Simulation summary

Ge4SSeTe2, sheet; r²SCAN (remark: doubtful); mean electron effective mass: 0.19 m_e